Calculated properties

formula, symmetry, case, method, remark, result
surface reaction IrCl(CO)3(ads) → Ir(CO)3(ads) + Cl(ads) on Al/Ir-terminated IrAl(110) initially covered with 7.8 H adatoms per nm², -, 1.02 nm² cell, harmonic transition-state theory on r2SCAN+rVV10//rev-vdW-DF2, "the same calculation in rev-vdW-DF2 missed its lab check on clean surfaces' barriers; may be too fast, as any rise to the separated fragments isn't counted", "log10 of the reaction probability per collision from the gas (300 °C, if the layer doesn't block it) 0.0"
zinc blende ZnO with Li on 16.7% of the cation sites and Sc on 16.7% of the cation sites, -, "stress-free, one quasi-random Zn32Li8Sc8O48 cell", DFT-LDA, the same calculation in HSE06 missed its lab check, calculated band gap (counting any defect levels) 1.63 eV
zincblende InP, "F-43m, no. 216", "tin-oxygen pair (Sn_In–O_P), charge 0, atom: O with 3 In at 2.17 Å, part of the defect", PBEsol ΔSCF on r2SCAN geometries, such values missed their lab check; one k-point can split like atoms by about 0.3 eV, core-level O 1s binding-energy shift (relative to O on P's site at charge +1) -0.99 eV
aqueous cleavage of the Si-H bond of SiF3-H by HF2⁻ with NH4⁺, -, "3 further explicit waters, etchant at 1 mol/L, its parts already together, associative path", DLPNO-CCSD(T)/CBS//B3LYP-D4 plus ωB97M-V/SMD solvation, "this method missed its lab check; rough, as its top isn't a saddle", "Gibbs energy barrier at 25 °C (largest rise from the reactants or any minimum reached first) 37.0 kJ/mol; log10 of the Eyring rate per bond in s⁻¹ (25 °C, 1 mol/L of preassociated etchant) 6.3"
a-GaZnO (Ga:Zn = 2:1), -, "Ga atom (neighbours O at 1.82, 1.87 and 1.88 Å; H at 1.54 Å; nearest metal Ga at 2.72 Å; 1.54 Å from the defect) at an O vacancy with one H 3.5 Å away (charge -1; as H on metal; the missing O was bonded to 2 Ga and 1 Zn; the metals nearest to the vacant site are Ga at 1.3 Å, Ga at 1.8 Å, Zn at 2.1 Å, Ga at 3.2 Å and Ga at 3.5 Å)", r2SCAN meta-GGA, such values missed their lab check; a learned potential made the glass; metals trap two of the electrons, quadrupole coupling C_Q of ⁷¹Ga -25.8 MHz; field-gradient asymmetry η 0.31
β-Si3N4(0001) with 6.0 NH2 and 6.0 NH per nm², -, "band of the wag of NH2 bonded to Hf and Si (one mode per cell) at the reacting site before the step N-Hf(NH2)(NEtMe)2* + NH3 → N-Hf(NH2)2(NEtMe)* + HNEtMe (earlier: Hf(NEtMe)4 binds at N-H and loses NEtMe as HNEtMe, then NH3 replaces the grafted group's NEtMe with NH2, releasing HNEtMe), 1.5 nm² cell", rev-vdW-DF2, such values missed their lab check in r2SCAN+rVV10, harmonic wavenumber 808 cm-1
2H-phase MoTe2 (P63/mmc) with 2.08% Sb-for-Te substitution (dopant concentration 5.4×10²⁰ cm⁻³), -, "bulk layered crystal, periodic array of neutral dopants, at the undoped r2SCAN+rVV10 lattice, no spin-orbit coupling", LAK on r2SCAN+rVV10 geometries, "the same calculation in HSE06 missed its lab check; the mass is rough, as the band is strongly mixed; the sampled k-points may miss some valleys", optical effective mass of the holes 1.10 m_e; unscreened plasma energy 0.822 eV
Ti2AlC, P63/mmc, Li migration by the interstitial mechanism, r2SCAN meta-GGA, -, magnetic moment of Li (at the transition state) 0 μB; relaxation volume (at the transition state) 10.4 Å³; shortest Li-Al distance (at the transition state) 2.19 Å; shortest Li-Ti distance (at the transition state) 2.55 Å
Rh(acac)(CO)2* → Rh(CO)2* + acac* on Rh(211) with 7.9 NH nm⁻² preadsorbed, -, "1.78 nm² cell, acac: acetylacetonate", RPBE//rev-vdW-DF2, DFT didn't follow the whole path; it binds differently on the clean surface, "energy of the transition state less that on the clean surface, both relative to the gas 2.56 eV"
pristine (-111) facet of monoclinic-phase ZrO2, -, "ordered monolayer of the phosphonic acid C11H25O4P (R-PO(OH)2 → RPO3H* + H*, R = 11-hydroxyundecyl, H* on a surface anion), 4.51 molecules per nm², 2 per cell", r2SCAN+rVV10 on rev-vdW-DF2 geometries, "not checked against measurements; a proton has passed between the heads, so the equation gives their average form", "reaction energy per molecule (from the uncoated surface and the gas, negative if favourable) -3.75 eV"
"HCl adsorbed on a MnP-type RhSi(011) slab (axes b < a < c), Si-terminated and precovered with 8.8 Cl per nm²", -, 1.58 nm² cell, rev-vdW-DF2, this method missed its lab check on clean surfaces, adsorption energy (negative if bound) -0.22 eV
MgZn7Se8, "F-43m, no. 216", "chlorine interstitial (Cl_i), an ordered alloy", HSE06 hybrid DFT, a lower state may be missing; this method missed its lab check, highest stable charge 1 e; lowest stable charge -1 e
the reaction Al(iPr-amd)(C2H5)2* → Al(iPr-amd)(C2H5)* + C2H5* on Al-terminated Ni2Al3(10-11), -, "iPr-amd: N,N'-diisopropylacetamidinate", rev-vdW-DF2, -, Al-C distance in the transition state (breaking bond) 2.33 Å; magnitude of the transition state's imaginary frequency (rigid slab) 251 cm-1; net Bader charge on the adsorbate in the transition state -1.95 e; zero-point correction to the forward barrier -0.05 eV
TaC, "Fm-3m, no. 225", "free-standing (100) nanofilm (thickness 0.22 nm), 1 atomic layer, 300 K, current along [011]", PBEsol on rescaled r2SCAN geometries, not checked against measurements, ballistic conductance per width 2.37 G₀/nm; ballistic conductance per cross-sectional area 0.827 ×10¹⁵ S/m²; ratio to the bulk's ballistic conductance per area 0.764; ratio to the bulk's conductivity (at the same constant relaxation time) 0.384; share of the ballistic conductance in the majority spin channel 77 %
a-InZnO (In:Zn = 2:1), -, hydroxyl's O at an O vacancy holding two H (charge +2), LAK ΔSCF on r2SCAN geometries, a learned potential made the glass; some sites include a lasting rearrangement of the glass, scatter (1σ) of the core-level O 1s binding-energy shift (over 8 sites) 0.34 eV
bare monoclinic HfO2(-111), -, "reaction SiMe3(NHSiMe3) → SiMe3* + NHSiMe3* (dissociative adsorption), 1.31 nm² cell", r2SCAN+rVV10, so low a frequency is only rough, lower bound on the transition state's imaginary frequency 55 cm-1
θ-Al2O3, -, "hafnium on the aluminum site (Hf_Al), on the Al site with 6 O neighbours at a mean 1.93 Å, net spin 0 μB at charge +1 and 1 μB at charge 0", HISS, such values missed their lab check, emission width at 0 K (hole capture at charge 0) 0.71 eV
fluorinated wurtzite ZnO(10-10) (F coverage 11.9 nm⁻²), -, "Cl atom (bonded to Hf, and to 2 Zn of the surface) of intact adsorbed HfCl4, coverage 0.75 per nm²", PBEsol ΔSCF on r2SCAN+rVV10 geometries, "not checked against measurements; the surface is metastable, as it has a lower form; at best metastable, as a reacted form is lower; a bond of the surface opens", core-level Cl 2p3/2 binding-energy shift (relative to Cl bonded to Hf in gaseous HfCl4) -0.23 eV
H/Si(001)-(2×1) (fully covered apart from the reacting sites), -, "band of the twist of SiH2 bonded to Cl and Ge (one mode per cell) at the reacting site after the step SiH2Cl2(g) → SiH2Cl* + Cl* (at neighbouring atoms of two dimers in one row (bare Ge and bare Ge)), 2.4 nm² cell", r2SCAN+rVV10, not checked against measurements; the product may have lower forms, "infrared intensity (per cell, field normal to the surface) 4.9 km/mol"
elementary step Mo((CH3)3CN)2Cl2* → Mo((CH3)3CN)Cl2* + (CH3)3CN* on an O-precovered (11.4 nm⁻²) Mo(110) slab, -, 1.75 nm² cell, harmonic transition-state theory on r2SCAN+rVV10//rev-vdW-DF2, "the same calculation in rev-vdW-DF2 missed its lab check on clean surfaces' barriers; the layer rearranges into a higher form than its reference, and a lower one may exist; it may split as it lands; the layer has a lower arrangement that the search missed; may be too fast, as any rise to the separated fragments isn't counted", log10 of the forward rate constant in s⁻¹ (200 °C) 2.0; log10 of the forward rate constant in s⁻¹ (300 °C) 4.0; log10 of the forward rate constant in s⁻¹ (400 °C) 5.5
"first TS of the aqueous SiH2(GeH3)-OH + HF reaction (Si-O bond breaking, cluster model of SiGe)", -, "3 further explicit waters, etchant at 1 mol/L, associative path; at this point: Si-F forms and 2 H transfers", B3LYP-D4/C-PCM, -, Si-O distance (bond to the leaving group) 1.781 Å; magnitude of the imaginary frequency 554 cm-1; Si-F distance (forming bond) 1.943 Å; angle between the forming bond and the bond to the leaving group 172 degrees
inward diffusion of F at the Si-terminated NiSi2(111) surface, -, "the most weakly bound atom of an adsorbed layer of 5.9 F atoms/nm² (3 per cell), with the others left on the surface, from its most stable site up to 2.58 Å deep to that 2.58 to 5.16 Å deep", RPBE + harmonic transition-state theory on rescaled rev-vdW-DF2 geometries and vibrations, "not checked against measurements; a whole plane shifted sideways, so it may depend on the slab's size", log10 of the rate constant in s⁻¹ (200 °C) 2.7; log10 of the rate constant in s⁻¹ (300 °C) 4.4; log10 of the rate constant in s⁻¹ (400 °C) 5.6
"initially bare α-MoO3(010), after replacing 7.0 O per nm² by S", -, 1.29 nm² cell, r2SCAN+rVV10, the slab may be too thin, mean Bader charge before the modification (surface Mo bonded to 1 S of the added atoms) 2.80 e; mean Bader charge after the modification (surface Mo bonded to 1 S of the added atoms) 2.47 e; mean length of the intact back bonds to O before the modification (surface Mo bonded to 1 S of the added atoms) 1.952 Å; mean length of the intact back bonds to O after the modification (surface Mo bonded to 1 S of the added atoms) 1.948 Å
quartz-type GeO2, -, "fluorine-aluminum pair (F_O–Al_Ge), charge 0", r2SCAN meta-GGA, such values missed their lab check, initial-state Ge 2p binding-energy shift from the perfect crystal (mean over 2 atoms 3.5 Å from the defect's centre) -0.35 eV; initial-state O 1s binding-energy shift from the perfect crystal (one atom 3.6 Å from the defect's centre) 0.46 eV; initial-state O 1s binding-energy shift from the perfect crystal (one atom 3.7 Å from the defect's centre) 0.50 eV; initial-state O 1s binding-energy shift from the perfect crystal (one atom 3.8 Å from the defect's centre) 0.06 eV; initial-state O 1s binding-energy shift from the perfect crystal (one atom 4.1 Å from the defect's centre) -0.01 eV
a-GaZnO (Ga:Zn = 1:2), -, "Ga atom (bonded to 4 O at 1.81 to 1.87 Å), defect-free, quenched sample 7", r2SCAN with semicore states, such values missed their lab check; a learned potential made the glass, quadrupole coupling C_Q of ⁷¹Ga 12.7 MHz
bare TiN(100), -, "ordered monolayer of the phosphonic acid C18H39O3P (R-PO(OH)2 → RPO3H* + ½ H2, R = octadecyl)", BEEF-vdW on rev-vdW-DF2 geometries, this kind of calculation missed its lab check, "packing density with the lowest energy per molecule (out of 3.2, 3.74 and 4.48) 3.74 molecules/nm²"
N_O with added H near the a-Al2O3/a-InGa3Zn2O8 interface, -, 0.2 Å into the amorphous InGa3Zn2O8 from interface 1, TASK, one site in one model; the glass itself may hold the carrier; the passivant doesn't stay bonded at the defect; includes a wider rearrangement of the stack; an unsure charge correction; its depth differs with its charge; the same calculation in HSE06 missed its lab check, transition level above valence band of amorphous InGa3Zn2O8 (+6/+4) 0.35 eV
wet-etch reaction in which aqueous OH⁻ breaks the Si-Si bond of silicon modeled as a Si(SiH3)(OH)2-SiH3 cluster, -, "1 further explicit water, etchant at 1 mol/L, associative path", r2SCAN-D4/SMD//B3LYP-D4, this method missed its lab check; the change with temperature is unreliable; with so few waters the barrier may be far off, "log10 of the Eyring rate per bond in s⁻¹ (80 °C, 1 mol/L of etchant) 6.3"
"aqueous cleavage of the In-O bond of In(OH)2(H2O)-OSn(OH)3 (a cluster model of an oxide of In, Ga, Zn or Sn, such as IGZO or ITO) by oxalic acid", -, "3 further explicit waters, etchant at 1 mol/L, a path on which the metal first binds the new group", LC-ωPBE-D3(BJ)/SMD//B3LYP-D4, "this method missed its lab check; no saddle was found, so a constrained structure stands in for it; includes the metal's uptake of water; the metal may hold too few waters; forms with a further bridge, which can be much lower, were left out", "Gibbs energy of the second transition state relative to the separated reactants (In-O forms, 25 °C) -87.0 kJ/mol"
NiAl(110) + 13.0 N/nm² (adsorbed on the bare surface), -, 0.92 nm² cell, RPBE//r2SCAN+rVV10, "a rebuilt layer, which a real surface needn't reach; its electronic state is in doubt; r2SCAN+rVV10 missed its lab check on level shifts; r2SCAN+rVV10's magnetism here may be an artefact", change in work function from the unmodified surface -0.71 eV
the reactant complex of the gas-phase protolysis NiH(tmeda)Cl + H2 → NiH2(tmeda) + HCl, -, triplet; tmeda: tetramethylethylenediamine, ωB97M-V//ωB97X-D3(BJ), not checked against measurements; a ground state's spin is unsure, enthalpy at 298 K relative to the separated reactants -1.2 kJ/mol
Al2O3 on (0001) Al0.25Ga0.75N, -, Ga atom (bonded to 1 F at 1.83 Å and 3 N at 1.92 to 1.93 Å; bonded to the added F; 1.1 Å into the Al0.25Ga0.75N from the interface at the Ga face (0001) of Al0.25Ga0.75N) at a Ga dangling bond (backed by three N) with added F (charge 0; 0.2 Å into the Al0.25Ga0.75N from the interface at the Ga face (0001) of Al0.25Ga0.75N) in a stack, HSE06 ΔSCF, atoms' shifts narrowly missed their lab check; one small model of the interface; the glass has partly ordered, core-level Ga 2p binding-energy shift (relative to the same atom without the defect) 0.73 eV